[r²SCAN] CuGaTeS (space group Cc): root mean square displacement (RMSD) of Te along the crystallographic a axis at 298 K = 0.093 Å, u_rms(Te) along b at 298 K = 0.091 Å, root-mean-square displacement of tellurium along the c axis at 298 K = 0.096 Å, root mean square displacement (RMSD) of S along the crystallographic a axis at 298 K = 0.094 Å, u_rms(S) along b at 298 K = 0.093 Å, root-mean-square displacement of sulfur along the c axis at 298 K = 0.092 Å
[r²SCAN] BaSrF4 (space group P4/mmm): root-mean-square displacement of barium along the c axis at 298 K = 0.086 Å, rms thermal displacement of Ba atoms normal to the c axis at 298 K = 0.087 Å, root-mean-square displacement of strontium along the c axis at 298 K = 0.087 Å, rms thermal displacement of Sr atoms normal to the c axis at 298 K = 0.088 Å, root-mean-square displacement of fluorine along the c axis at 298 K = 0.108 Å, rms thermal displacement of F atoms normal to the c axis at 298 K = 0.109 Å
[r²SCAN] UPtGa (space group P-62m): root-mean-square displacement of uranium along the c axis at 298 K = 0.072 Å, rms thermal displacement of U atoms normal to the c axis at 298 K = 0.076 Å, root-mean-square displacement of platinum along the c axis at 298 K = 0.073 Å, rms thermal displacement of Pt atoms normal to the c axis at 298 K = 0.083 Å, root-mean-square displacement of gallium along the c axis at 298 K = 0.079 Å, rms thermal displacement of Ga atoms normal to the c axis at 298 K = 0.084 Å
[r²SCAN] Ti2NbC (space group C2/m): root mean square displacement (RMSD) of C along the crystallographic a axis at 298 K = 0.065 Å, u_rms(C) along b at 298 K = 0.065 Å, root-mean-square displacement of carbon along the c axis at 298 K = 0.080 Å
[r²SCAN] Sr2(SeO4)F2 (space group C2/c): root mean square displacement (RMSD) of Sr along the crystallographic a axis at 298 K = 0.110 Å, u_rms(Sr) along b at 298 K = 0.098 Å, root-mean-square displacement of strontium along the c axis at 298 K = 0.095 Å, root mean square displacement (RMSD) of Se along the crystallographic a axis at 298 K = 0.098 Å, u_rms(Se) along b at 298 K = 0.086 Å, root-mean-square displacement of selenium along the c axis at 298 K = 0.089 Å
[r²SCAN] SrCuSF (space group P4/nmm): root-mean-square displacement of strontium along the c axis at 298 K = 0.090 Å, rms thermal displacement of Sr atoms normal to the c axis at 298 K = 0.086 Å, root-mean-square displacement of copper along the c axis at 298 K = 0.129 Å, rms thermal displacement of Cu atoms normal to the c axis at 298 K = 0.149 Å, root-mean-square displacement of sulfur along the c axis at 298 K = 0.098 Å, rms thermal displacement of S atoms normal to the c axis at 298 K = 0.092 Å
[r²SCAN] Ca2MgNpN4 (space group I4/mmm): root-mean-square displacement of nitrogen along the c axis at 298 K = 0.079 Å, rms thermal displacement of N atoms normal to the c axis at 298 K = 0.081 Å
[r²SCAN+U] MnFeF5·2H2O (space group Imma): root mean square displacement (RMSD) of Mn along the crystallographic a axis at 298 K = 0.090 Å, u_rms(Mn) along b at 298 K = 0.100 Å, root-mean-square displacement of manganese along the c axis at 298 K = 0.110 Å, root mean square displacement (RMSD) of Fe along the crystallographic a axis at 298 K = 0.076 Å, u_rms(Fe) along b at 298 K = 0.081 Å, root-mean-square displacement of iron along the c axis at 298 K = 0.097 Å
[r²SCAN] Rb3ZnH5 (space group I4/mcm): root-mean-square displacement of rubidium along the c axis at 298 K = 0.167 Å, rms thermal displacement of Rb atoms normal to the c axis at 298 K = 0.173 Å, root-mean-square displacement of zinc along the c axis at 298 K = 0.129 Å, rms thermal displacement of Zn atoms normal to the c axis at 298 K = 0.148 Å, root-mean-square displacement of hydrogen along the c axis at 298 K = 0.221 Å, rms thermal displacement of H atoms normal to the c axis at 298 K = 0.227 Å
[r²SCAN+U] SrZnMn(PO4)2 (space group P-1): root mean square displacement (RMSD) of O along the crystallographic a axis at 298 K = 0.095 Å, u_rms(O) along b at 298 K = 0.101 Å, root-mean-square displacement of oxygen along the c axis at 298 K = 0.100 Å
[r²SCAN+rVV10] Ba2SnSe3F2 (space group Pnma): root mean square displacement (RMSD) of Ba along the crystallographic a axis at 298 K = 0.095 Å, u_rms(Ba) along b at 298 K = 0.105 Å, root-mean-square displacement of barium along the c axis at 298 K = 0.095 Å, root mean square displacement (RMSD) of Sn along the crystallographic a axis at 298 K = 0.103 Å, u_rms(Sn) along b at 298 K = 0.095 Å, root-mean-square displacement of tin along the c axis at 298 K = 0.110 Å
[r²SCAN] Sr2CuWO6 (space group I4/m): root-mean-square displacement of strontium along the c axis at 298 K = 0.102 Å, rms thermal displacement of Sr atoms normal to the c axis at 298 K = 0.085 Å, root-mean-square displacement of copper along the c axis at 298 K = 0.095 Å, rms thermal displacement of Cu atoms normal to the c axis at 298 K = 0.061 Å, root-mean-square displacement of tungsten along the c axis at 298 K = 0.071 Å, rms thermal displacement of W atoms normal to the c axis at 298 K = 0.057 Å
[r²SCAN+U] Rb2LiVCl6 (space group C2/m): root mean square displacement (RMSD) of Rb along the crystallographic a axis at 298 K = 0.171 Å, u_rms(Rb) along b at 298 K = 0.171 Å, root-mean-square displacement of rubidium along the c axis at 298 K = 0.192 Å, root mean square displacement (RMSD) of Li along the crystallographic a axis at 298 K = 0.185 Å, u_rms(Li) along b at 298 K = 0.183 Å, root-mean-square displacement of lithium along the c axis at 298 K = 0.157 Å
[r²SCAN+U] RbCr3O8 (space group C2/m): root mean square displacement (RMSD) of O along the crystallographic a axis at 298 K = 0.129 Å, u_rms(O) along b at 298 K = 0.121 Å, root-mean-square displacement of oxygen along the c axis at 298 K = 0.129 Å
[r²SCAN+rVV10] Cs2PdI2Cl4 (space group I4/mmm): root-mean-square displacement of cesium along the c axis at 298 K = 0.157 Å, rms thermal displacement of Cs atoms normal to the c axis at 298 K = 0.172 Å, root-mean-square displacement of palladium along the c axis at 298 K = 0.111 Å, rms thermal displacement of Pd atoms normal to the c axis at 298 K = 0.120 Å, root-mean-square displacement of iodine along the c axis at 298 K = 0.125 Å, rms thermal displacement of I atoms normal to the c axis at 298 K = 0.154 Å
[r²SCAN+U] CoGe(BO3)2 (space group R-3): root-mean-square displacement of cobalt along the c axis at 298 K = 0.070 Å, rms thermal displacement of Co atoms normal to the c axis at 298 K = 0.063 Å, root-mean-square displacement of germanium along the c axis at 298 K = 0.058 Å, rms thermal displacement of Ge atoms normal to the c axis at 298 K = 0.051 Å, root-mean-square displacement of boron along the c axis at 298 K = 0.071 Å, rms thermal displacement of B atoms normal to the c axis at 298 K = 0.058 Å
[r²SCAN] Sr2Sn(OH)8 (space group P2_1/c): root mean square displacement (RMSD) of O along the crystallographic a axis at 298 K = 0.105 Å, u_rms(O) along b at 298 K = 0.108 Å, root-mean-square displacement of oxygen along the c axis at 298 K = 0.110 Å, root mean square displacement (RMSD) of H along the crystallographic a axis at 298 K = 0.153 Å, u_rms(H) along b at 298 K = 0.174 Å, root-mean-square displacement of hydrogen along the c axis at 298 K = 0.170 Å
[r²SCAN] RuP (space group Pnma): root mean square displacement (RMSD) of Ru along the crystallographic a axis at 298 K = 0.057 Å, u_rms(Ru) along b at 298 K = 0.101 Å, root-mean-square displacement of ruthenium along the c axis at 298 K = 0.067 Å, root mean square displacement (RMSD) of P along the crystallographic a axis at 298 K = 0.069 Å, u_rms(P) along b at 298 K = 0.066 Å, root-mean-square displacement of phosphorus along the c axis at 298 K = 0.068 Å
[r²SCAN] Ho2Cu2In (space group P4/mbm): root-mean-square displacement of holmium along the c axis at 298 K = 0.088 Å, rms thermal displacement of Ho atoms normal to the c axis at 298 K = 0.094 Å, root-mean-square displacement of copper along the c axis at 298 K = 0.112 Å, rms thermal displacement of Cu atoms normal to the c axis at 298 K = 0.096 Å, root-mean-square displacement of indium along the c axis at 298 K = 0.126 Å, rms thermal displacement of In atoms normal to the c axis at 298 K = 0.090 Å
[r²SCAN+U] Y2FeAlO6 (space group P2_1/c): root mean square displacement (RMSD) of Al along the crystallographic a axis at 298 K = 0.059 Å, u_rms(Al) along b at 298 K = 0.060 Å, root-mean-square displacement of aluminum along the c axis at 298 K = 0.058 Å, root mean square displacement (RMSD) of O along the crystallographic a axis at 298 K = 0.070 Å, u_rms(O) along b at 298 K = 0.070 Å, root-mean-square displacement of oxygen along the c axis at 298 K = 0.071 Å
[r²SCAN] Ba4PtTi2O10 (space group Cmce): root mean square displacement (RMSD) of Ti along the crystallographic a axis at 298 K = 0.066 Å, u_rms(Ti) along b at 298 K = 0.072 Å, root-mean-square displacement of titanium along the c axis at 298 K = 0.068 Å, root mean square displacement (RMSD) of O along the crystallographic a axis at 298 K = 0.094 Å, u_rms(O) along b at 298 K = 0.092 Å, root-mean-square displacement of oxygen along the c axis at 298 K = 0.103 Å
[r²SCAN] Ag2MnGeS4 (space group I-4): root-mean-square displacement of silver along the c axis at 298 K = 0.189 Å, rms thermal displacement of Ag atoms normal to the c axis at 298 K = 0.181 Å, root-mean-square displacement of manganese along the c axis at 298 K = 0.126 Å, rms thermal displacement of Mn atoms normal to the c axis at 298 K = 0.133 Å, root-mean-square displacement of germanium along the c axis at 298 K = 0.106 Å, rms thermal displacement of Ge atoms normal to the c axis at 298 K = 0.105 Å
[r²SCAN] Ca2SiS4 (space group Pnma): root mean square displacement (RMSD) of Ca along the crystallographic a axis at 298 K = 0.121 Å, u_rms(Ca) along b at 298 K = 0.112 Å, root-mean-square displacement of calcium along the c axis at 298 K = 0.111 Å, root mean square displacement (RMSD) of Si along the crystallographic a axis at 298 K = 0.100 Å, u_rms(Si) along b at 298 K = 0.098 Å, root-mean-square displacement of silicon along the c axis at 298 K = 0.084 Å
[r²SCAN] LiAg3Ir2O6 (space group C2/m): root mean square displacement (RMSD) of Li along the crystallographic a axis at 298 K = 0.127 Å, u_rms(Li) along b at 298 K = 0.126 Å, root-mean-square displacement of lithium along the c axis at 298 K = 0.175 Å, root mean square displacement (RMSD) of Ag along the crystallographic a axis at 298 K = 0.116 Å, u_rms(Ag) along b at 298 K = 0.115 Å, root-mean-square displacement of silver along the c axis at 298 K = 0.088 Å
[r²SCAN] Pd2In3 (space group P-3m1): root-mean-square displacement of palladium along the c axis at 298 K = 0.085 Å, rms thermal displacement of Pd atoms normal to the c axis at 298 K = 0.094 Å, root-mean-square displacement of indium along the c axis at 298 K = 0.092 Å, rms thermal displacement of In atoms normal to the c axis at 298 K = 0.095 Å
[r²SCAN+rVV10] chalcopyrite InGaSb2: root-mean-square displacement of indium along the c axis at 298 K = 0.122 Å, rms thermal displacement of In atoms normal to the c axis at 298 K = 0.118 Å, root-mean-square displacement of gallium along the c axis at 298 K = 0.111 Å, rms thermal displacement of Ga atoms normal to the c axis at 298 K = 0.114 Å, root-mean-square displacement of antimony along the c axis at 298 K = 0.107 Å, rms thermal displacement of Sb atoms normal to the c axis at 298 K = 0.107 Å
[r²SCAN] YMgInS4 (space group Imma): root mean square displacement (RMSD) of In along the crystallographic a axis at 298 K = 0.095 Å, u_rms(In) along b at 298 K = 0.099 Å, root-mean-square displacement of indium along the c axis at 298 K = 0.098 Å, root mean square displacement (RMSD) of S along the crystallographic a axis at 298 K = 0.097 Å, u_rms(S) along b at 298 K = 0.103 Å, root-mean-square displacement of sulfur along the c axis at 298 K = 0.101 Å
[r²SCAN] Sc5Pd4Si6 (space group Immm): root mean square displacement (RMSD) of Si along the crystallographic a axis at 298 K = 0.070 Å, u_rms(Si) along b at 298 K = 0.068 Å, root-mean-square displacement of silicon along the c axis at 298 K = 0.077 Å
[r²SCAN] Ti10Ga6N (space group P-31m): root-mean-square displacement of titanium along the c axis at 298 K = 0.073 Å, rms thermal displacement of Ti atoms normal to the c axis at 298 K = 0.075 Å, root-mean-square displacement of gallium along the c axis at 298 K = 0.097 Å, rms thermal displacement of Ga atoms normal to the c axis at 298 K = 0.068 Å, root-mean-square displacement of nitrogen along the c axis at 298 K = 0.073 Å, rms thermal displacement of N atoms normal to the c axis at 298 K = 0.070 Å
[r²SCAN+U] PtCrSbO6 (space group P4_2nm): root-mean-square displacement of platinum along the c axis at 298 K = 0.041 Å, rms thermal displacement of Pt atoms normal to the c axis at 298 K = 0.045 Å, root-mean-square displacement of chromium along the c axis at 298 K = 0.048 Å, rms thermal displacement of Cr atoms normal to the c axis at 298 K = 0.054 Å, root-mean-square displacement of antimony along the c axis at 298 K = 0.044 Å, rms thermal displacement of Sb atoms normal to the c axis at 298 K = 0.050 Å
[r²SCAN] LiSbO3 (space group Pnna): root mean square displacement (RMSD) of Li along the crystallographic a axis at 298 K = 0.139 Å, u_rms(Li) along b at 298 K = 0.109 Å, root-mean-square displacement of lithium along the c axis at 298 K = 0.130 Å, root mean square displacement (RMSD) of Sb along the crystallographic a axis at 298 K = 0.052 Å, u_rms(Sb) along b at 298 K = 0.065 Å, root-mean-square displacement of antimony along the c axis at 298 K = 0.055 Å
[r²SCAN] SrPdIn2 (space group Cmcm): root mean square displacement (RMSD) of Sr along the crystallographic a axis at 298 K = 0.112 Å, u_rms(Sr) along b at 298 K = 0.103 Å, root-mean-square displacement of strontium along the c axis at 298 K = 0.114 Å, root mean square displacement (RMSD) of Pd along the crystallographic a axis at 298 K = 0.097 Å, u_rms(Pd) along b at 298 K = 0.106 Å, root-mean-square displacement of palladium along the c axis at 298 K = 0.102 Å